Simulation summary

HSE06 hybrid DFT predicts that CuIr₂Mg₃ (#65) has a density of states within about 0.2 eV of the Fermi energy of 0.168 states/eV per atom. TPSS predicts that a neutral Mg-on-Zn antisite (MgZn) (next to 4 S) in MgS₂Se₂Zn₃ (#160) (32-atom supercell) has a calculated largest energy gap near the Fermi level of 1.815 eV and a calculated E_gap (HOMO-LUMO) of 1.815 eV.